DFT results

harmonic transition-state theory on r²SCAN+rVV10//rev-vdW-DF2 gives loss of one H atom from adsorbed CH2OH to the surface, forming HCHO* and H*, on Al-terminated Al3Ta(110) (remark: the same calculation in rev-vdW-DF2 missed its lab check on barriers) a log₁₀ of the forward rate constant k_f (s⁻¹) at 200 °C of 6.9, a log₁₀ of the forward rate constant k_f (s⁻¹) at 300 °C of 7.9 and a log₁₀ of the forward rate constant k_f (s⁻¹) at 400 °C of 8.6.
HSE06 on r²SCAN geometries predicts that a Zn atom (bonded to 5 O; to 4 O without the defect; 3.49 Å from the defect) at interstitial H (charge -1; as a hydroxyl; nearest metals Zn at 2.5 Å, Ga at 2.8 Å, In at 2.9 Å, Zn at 3.0 Å and Ga at 3.1 Å) in amorphous InGaZnO4 (cooled at 270 K/ps) (remark: such values missed their lab check; a learned potential made the glass; metals trap two of the electrons, and in HSE06 such forms are almost never as stable as charge +1; includes a lasting rearrangement of the glass) has a C_Q(⁶⁷Zn) of -19.5 MHz.
r²SCAN+rVV10 with HSE06 band edges predicts that Ge on Zn's site in ZnTe [F-43m] (remark: a charge may not be stable; a further charge may be stable) has a minimum stable charge q_min of -2 e.
transition-state theory on r²SCAN+rVV10 predicts that the reaction Si3H8(g) → Si2H5* + SiH3* (dissociative adsorption) at two bonded surface atoms (bare Si and bare Si) on Si(110) surface with all other surface sites capped by H (surface cell area 1.25 nm²) (remark: this method missed its lab check on barriers; a lower path may exist) has a base-10 logarithm of the per-site rate (s⁻¹, per free site) of barrier crossing from the gas at 1 Torr and 400 °C of 1.5, a base-10 logarithm of the per-site rate (s⁻¹, per free site) of barrier crossing from the gas at 1 Torr and 600 °C of 1.2, a base-10 logarithm of the per-site rate (s⁻¹, per free site) of barrier crossing from the gas at 1 Torr and 800 °C of 1.1, a base-10 logarithm of the per-site rate (s⁻¹, per free site) of barrier crossing from the gas at 1 Torr and 1000 °C of 1.1, a log10[k(400 °C)/s⁻¹], starting from the adsorbed state of 9.6 and a log10[k(600 °C)/s⁻¹], starting from the adsorbed state of 10.2.
rev-vdW-DF2 gives CH2OH on EtCp-precovered Ru(0001) (1.3 EtCp/nm²) (1.59 nm² surface supercell) (remark: this method missed its lab check on clean surfaces; the clean surface's cell may differ in width) a change in adsorption energy relative to the clean surface (positive = weaker binding) of 0.07 eV.
rev-vdW-DF2 predicts that the loss of one H atom from adsorbed CH2CCCHCHC to the Ir(211) surface, leaving CHCCCHCHC* and H* (remark: not checked against measurements) has a reaction energy with each species adsorbed separately of -0.33 eV.
PBE0-D3(BJ)//ωB97X-D3(BJ) predicts that MoO2Br2 + N2H4 → MoO(NH2NH)(OH)Br2 (addition, gas phase) (remark: not checked against measurements) has a heat of reaction ΔH at 298 K of -51.9 kJ/mol.
r²SCAN+rVV10 on rescaled rev-vdW-DF2 geometries predicts that inward diffusion of O at the Al/Ir-terminated IrAl(110) surface (the most weakly bound atom of an adsorbed layer of 9.8 O atoms/nm² (5 per cell), with the others left on the surface, from its most stable site on the surface to that up to 2.15 Å deep) (remark: not checked against measurements; the saddle leads to a state with another adatom moved) has an overall electronic energy barrier (w/o ZPVE) of 2.18 eV.
RPBE + defect scattering theory predicts that a Cu-on-Pt substitution in PtSi (platinum monosilicide) [Pnma, no. 62] (remark: not checked against measurements; the crystal distorts easily, so it may depend on the cell) has an average residual resistivity per at.% over crystal directions, dilute limit of 15.3 μΩ cm per at.%.
ωB97M-V//ωB97X-D3(BJ) predicts that CO⁺ formation by elimination of neutral Rh(SiH3)(CO) from gas-phase Rh(SiH3)(CO)2⁺ (remark: not checked against measurements) has a ΔE_diss(0 K) of 7.94 eV.
r²SCAN+rVV10 gives tetragonal (P42/nmc) HfO2 with Mg on 3.12% of the cation sites and compensating vacancies on 1.56% of the O sites (clamped to the polar phase's (001) plane at +1% biaxial strain, in its own lowest orientation, one quasi-random Hf31MgO63 cell) (remark: the tetragonal cell is distorted, and is tetragonal only on average) an effective coordination number of Mg of 4.5, a mean bond distance of Mg to its bonded neighbours of 2.050 angstrom, an effective coordination number of Hf of 6.4, a mean bond distance of Hf to its bonded neighbours of 2.127 angstrom, an effective coordination number of O of 3.3 and a mean bond distance of O to its bonded neighbours of 2.128 angstrom.
PBE0-D3(BJ) predicts that the gas-phase reaction Pb(NMe2)4 → Pb(NMe2)3 + NMe2 has a Pb-N bond distance to the departing ligand in the reactant complex of 2.138 angstrom, a total Wiberg-Mayer bond index to the leaving ligand of 0.75, a relaxed bond force constant k_relaxed for the bond that dissociates of 191 N/m, a total Bader charge of the departing ligand in the reactant complex of -0.43 e and a non-ZPE-corrected dissociation energy to fragments in their unrelaxed geometries of 166 kJ/mol.
ωB97M-V/SMD//B3LYP-D4 gives the intermediate in the aqueous cleavage of the Si-O bond of Si(OH)3-OSiH3 (a cluster model of SiO2) by acid hydrolysis with H3O⁺ (no further explicit waters, etchant at 1 mol/L, associative path; at this point: adduct) a Si-O Wiberg bond order (bond to the leaving group) of 0.38, an IAO charge on the central Si atom of 1.92 e and an IAO charge on the leaving O of -0.80 e.
rev-vdW-DF2 predicts that Rh–Cl bond scission of RhCl* to Rh* + Cl* over Rh(111) (remark: this method missed its lab check) has an activation energy (E_a) relative to the adsorbed reactant state of 0.23 eV.
HISS gives a Cu-on-Hf substitution in monoclinic hafnium(IV) oxide (net magnetization 1 μB (q = 0), 2 μB (q = -1), metastable geometry for q = -1) (remark: the same atoms are lower as another defect; such values missed their lab check) a Franck–Condon energy E_FC in final charge state 0, from the ground-state geometry of initial charge state -1 of 1.24 eV, a Huang–Rhys factor S for relaxation in charge state 0 from the geometry of charge state -1 of 26, an effective vibrational quantum ħΩ at charge 0 along the generalized coordinate Q between charge states 0 and -1 of 42 meV, a Franck–Condon energy E_FC in final charge state -1, from the ground-state geometry of initial charge state 0 of 1.32 eV, a Huang–Rhys factor S for relaxation in charge state -1 from the geometry of charge state 0 of 30 and an effective vibrational quantum ħΩ at charge -1 along the generalized coordinate Q between charge states 0 and -1 of 39 meV.
HSE06 on r²SCAN geometries predicts that shear displacement of 1/2[110] across the (001) slip plane in CdTe (cadmium(II) telluride) [F-43m, no. 216] (interplanar spacing 1.64 Å at the slip plane) (remark: not checked against measurements) has a γ_usf with in-plane atomic positions held fixed and relaxation along the plane normal of 1057 mJ/m².
ωB97X-D3(BJ) predicts that gaseous SeCl(OEt)⁻ (doublet, anion of: chloro(ethoxo)selenium) has a r(Se-Cl) of 2.624 angstrom, a r(Se-O) of 1.872 angstrom and a Cl–Se–O interatomic angle of 162 degrees.
DD-PBE0 on HSE06 geometries gives a H–As defect pair (H_i–As_Si) in quartz (silicon(IV) oxide) [P3_221, no. 154] (charge +1, spin 1/2, about C1 symmetry, nucleus: O with 1 H at 0.99 Å, 1 Si at 1.68 Å and 1 As at 2.20 Å, 2.2 Å from the atom with the most spin) (remark: this charge is never the stable one) an a_iso(¹⁷O) of -186 MHz, an anisotropic ¹⁷O hyperfine coupling constant b (A∥ = a + 2b) of -31.4 MHz, a ¹⁷O NQCC of 6.44 MHz and a N↑ − N↓ in the atom's Voronoi cell of 0.179 electrons.
hybrid DFT (HSE06) gives H_i defect in amorphous Ga-Zn oxide, cation ratio Ga:Zn = 1:1 (simulation cell of 162 atoms, sample ID 2) (remark: a learned potential made the glass; the activation energy is too high, to judge by measurements) an effective long-range hopping barrier with the deepest site as energy zero, charge +1 of 1.32 eV.
r²SCAN + a Boltzmann size-effect model predicts that Ta2Be [I4/mcm, no. 140] (J ⟂ [10-1] within the (111) surface plane, single crystal, Fuchs-Sondheimer-type diffuse surfaces with p = 0) (remark: not checked against measurements; its bulk resistivity comes from a calculation that missed its lab check) has an electrical resistivity as a 5 nm thin film at 295 K of 48.3 μΩ·cm, an electrical resistivity as a 10 nm thin film at 295 K of 40.7 μΩ·cm and an electrical resistivity as a 20 nm thin film at 295 K of 37.0 μΩ·cm.
r²SCAN+rVV10 gives a free-standing (0001) film of 5 cation layers cut from layered hexagonal (P63/mmc) ZnO (indices defined for lattice constants 3.4, 3.4, 4.4 Å, nothing adsorbed) (remark: not checked against measurements) a mean cation–O bond length for 4-coordinate O at the surface of 2.04 angstrom and an average Bader charge on surface O atoms bonded to 4 cations of -1.26 e.
ωB97X-D3(BJ) gives gaseous MoBr2⁺ (quartet, cation of: molybdenum dibromide) a harmonic frequency 1 of 3 (lowest to highest) of 58 cm-1, a harmonic frequency 2 of 3 (lowest to highest) of 316 cm-1 and a harmonic frequency 3 of 3 (lowest to highest) of 390 cm-1.
DFT (LDA) gives polar orthorhombic (Pca21) ZrO2 with Te on 6.25% of the cation sites (0 GPa, Zr30Te2O64 quasirandom supercell, single configuration, single domain, 1-axis on the long axis, 3-axis on the polarization vector as defined from cubic fluorite) (remark: not checked against measurements) a piezoelectric tensor element e33 of -1.38 C m⁻², a piezoelectric tensor element e31 of -1.25 C m⁻², a piezoelectric tensor element e32 of -1.45 C m⁻², a piezoelectric tensor element e15 of -0.21 C m⁻² and a piezoelectric tensor element e24 of 0.71 C m⁻².
HSE06 on r²SCAN geometries predicts that a Zn atom (bonded to 4 O; 3.64 Å from the defect) at an O vacancy (charge +2; the missing O was bonded to 1 In, 1 Ga and 1 Zn; nearest metals Zn at 2.1 Å, Ga at 2.7 Å, In at 2.9 Å, Zn at 3.4 Å and Ga at 3.5 Å) in a-In–Ga–Zn–O with cation ratio In:Ga:Zn = 1:2:1 (remark: such values missed their lab check; a learned potential made the glass; includes a lasting rearrangement of the glass) has a C_Q(⁶⁷Zn) of 20.1 MHz.